Computed values

## Y,Sc-codoped polar orthorhombic (Pca2_1) Hf₀.₅Zr₀.₅O₂ with Y on 6.25% and Sc on 6.25% of the cation sites and compensating vacancies on 3.12% of the O sites, cell and ions relaxed to zero stress, single Hf₁₄Zr₁₄Y₂Sc₂O₆₂ SQS cell, single-domain state, 1 along the long axis, 3 along P measured from the fluorite phase
r2SCAN+rVV10 results
remark: not checked against measurements; the polar phase is strongly distorted; functionals disagree widely
piezoelectric stress coefficient e33: 0.95 C/m²

## Si, Te–vacancy pair (Te_Si–V_Si), charge +1, spin 1/2, about Cs symmetry, nucleus: Si with 4 Si at 2.36 Å, 3.81 Å from the atom with the most spin
HSE06 results
remark: the isotropic part lacks core polarization
A_iso(²⁹Si): -24.7 MHz
silicon-29 dipolar hyperfine coupling constant (A∥ − A_iso)/2: -4.76 MHz

## cyclo[CH₂CH₂CHCHCH] adsorbed on Si-terminated C54-TiSi₂(111)
rev-vdW-DF2 results
shortest C-Si distance (adsorbate C, surface Si): 1.94 Å
longest C-C bond length in the adsorbate: 1.55 Å

## low-cristobalite SiO₂(101) carrying 4.9 single silanol (≡Si–OH) sites per nm², etch step (*O)3Ti(OH) + HCl(g) → (*O)3TiCl + H2O(g) (HCl replacing OH; Ti in place of the reacting Si atom), periodic slab with a lateral area of 1.63 nm²
r2SCAN+rVV10 results
position of the slab's highest filled level prior to reaction, with the vacuum level set to zero: -8.31 eV
E_LUMO − E_vac of the slab before reaction: -3.31 eV
highest occupied orbital energy ε_HOMO of the slab relative to E_vac (post-step, any volatile product removed): -8.30 eV
lowest unoccupied energy level of the slab relative to vacuum after the reaction step and removal of any gaseous product: -3.70 eV

## non-crystalline In₂O₃, In atom (with a share of the trapped electrons; neighbours O at 2.11, 2.11, 2.17 and 2.22 Å; nearest metal In at 3.11 Å; 1.99 Å from the defect) at an O vacancy (charge 0; the missing O was bonded to 4 In; nearest metals In at 2.0 Å, In at 2.0 Å, In at 2.4 Å, In at 2.7 Å and In at 4.0 Å)
HSE06 on r2SCAN geometries results
remark: such values missed their lab check, which had only other elements; a learned potential made the glass; it may ionize in a larger cell; the sign means little, as η is near 1
¹¹⁵In C_Q: -86 MHz
quadrupolar asymmetry: 0.98

## gaseous AlCl(SMe), name: chloro(methanethiolato)aluminium
CCSD(T)//ωB97X-D3(BJ) results
remark: not checked against measurements
vertical ionization energy: 8.16 eV
adiabatic ionisation potential (AIP): 7.25 eV
vertical electron affinity (VEA): 1.60 eV
adiabatic electron affinity (AEA): 2.12 eV
negative-ion vertical detachment energy: 2.54 eV

## YRhSn [P6̄2m, hexagonal], geometry optimized at the r²SCAN level
r²SCAN results
areal ballistic conductance for transport normal to the (0001) plane: 0.487 ×10¹⁵ S/m²
areal ballistic conductance for transport normal to the (101̄0) plane: 0.292 ×10¹⁵ S/m²
areal ballistic conductance for transport normal to the (112̄0) plane: 0.298 ×10¹⁵ S/m²
areal ballistic conductance for transport normal to the (101̄1) plane: 0.446 ×10¹⁵ S/m²

## Mg/Si co-substituted wurtzite Al₀.₇₅Sc₀.₂₅N with cation-site fractions of 4.17% Mg and 4.17% Si, zero pressure, one Al₃₂Sc₁₂Si₂Mg₂N₄₈ SQS, single-domain state
r2SCAN+rVV10 results
remark: this method missed its lab check
piezoelectric modulus d33: 15.1 pm/V
piezoelectric modulus d31: -5.6 pm/V
piezoelectric modulus d15: -2.7 pm/V
thin-film piezoelectric coefficient d33,f along c, substrate-clamped: 9.26 pm/V

## dissociation of adsorbed N2H4 into 2 adsorbed NH2 on the Hf/N-terminated HfN(100) surface
optB88-vdW//rev-vdW-DF2 results
remark: not checked against measurements; the program warned about an electronic state
surface reaction energy ΔE, each adsorbate in its own cell: -2.89 eV

## CH₃C* on Mo(111), simulation cell of 1.2 nm² in the surface plane
r2SCAN+rVV10//rev-vdW-DF2 results
remark: a forced packing, past saturation
E_form per adsorbate (mean, 11.6 nm⁻², reference states CH₄(g), H₂(g)): 2.21 eV

## Si on the Sc site at the coincidence interface between Al₃Sc(111) and O-terminated α-quartz SiO₂(0001), 1 solute per 0.87 nm², 3:4 surface unit cell match, twist angle 30°, SiO₂ strain 1.7% and 1.7%
RPBE results
remark: the same calculation in r2SCAN missed its lab check; an idealized interface, with no sites tried inside the SiO2; the partner has distorted; a lower structure may exist; the conductor would break within itself first; the fracture surfaces are metastable; the bare oxygen-rich face may have a lower form
change in ideal work of separation per segregant atom, Rice-Wang thermodynamic model, segregant on the Al₃Sc fracture surface (negative if embrittling): -0.18 eV

## c-[CH(O)CH₂CH₂CHCHCH]* + O* → c-[CH(O)CH₂CHCHCHCH]* + OH* on Rh(111)
rev-vdW-DF2 results
remark: this method missed its lab check
activation barrier with respect to the separately adsorbed reactants: 1.31 eV

## gas-phase ion-pair formation e⁻ + SbH2Ph → SbH2⁻ + Ph⁺ + e⁻
PBE0-D3(BJ)//ωB97X-D3(BJ) results
remark: not checked against measurements
thermochemical threshold at 0 K: 9.69 eV

## bare Cu(111), reaction Hf(NEtMe)4 → Hf(NEtMe)3* + NEtMe* (Hf(NEtMe)4 = tetrakis(ethylmethylamido)hafnium), 1.48 nm² cell
r2SCAN+rVV10 results
Bader atomic charge of the Cu atom taking part in the reaction, at the transition state: 0.18 e
Bader atomic charge of the Hf atom taking part in the reaction, at the transition state: 2.27 e
Bader atomic charge of the N atom taking part in the reaction, at the transition state: -1.13 e

## product complex of the gas-phase reaction CoCp(CO)2 + SiH(NH2)3 → CoH(CO)2 + Si(NH2)3(cyclo[CHCHCHCHCH]), singlet; second reactant: a molecular model of a hydride on nitride; surface modeled: silicon nitride
ωB97X-V results
r_Co–C (bond cleaved in the reaction): 2.08 Å
Co–C Mayer BO (bond cleaved in the reaction): 1.18
r_Si–H (bond cleaved in the reaction): 3.21 Å
Si–H Mayer BO (bond cleaved in the reaction): 0.00
Co-H internuclear distance for the bond formed in going from reactants to products: 1.52 Å
Mayer bond order (MBO) of the Co–H bond created during the reaction: 0.68

## B₄C [Cm, monoclinic], P substituting for C (P_C), site 2a, first shell 6 × B at 1.74 Å on average, in the dopant's best-case growth limit, with P at -1.33 eV and C at 0 eV versus their elemental reference phases
r2SCAN with HSE06 band edges results
remark: not checked against measurements
defect formation energy of the +1 charge state for EF at the valence band edge: 0.67 eV
defect formation energy of the 0 charge state for EF at the valence band edge: 3.90 eV
defect formation energy of the -1 charge state for EF at the valence band edge: 6.80 eV
defect formation energy of the -2 charge state for EF at the valence band edge: 10.92 eV
formation energy for EF in the middle of the band gap: 2.57 eV